First-principles data

| crystal | symmetry | case | functional | remark | E_abs for hole photoemission to the valence band from q = 0 (vertical) [eV] |
|---|---|---|---|---|---|
| hafnium zirconate | Pc, no. 7 | Mg_Hf-H_i, net spin 1 μB at charge 0 and 0 μB at charge -1, in a metastable form at charge 0 | r2SCAN | one charge is never the lowest (negative U); the host also self-traps holes; such energies were too low in their lab check | 1.56 |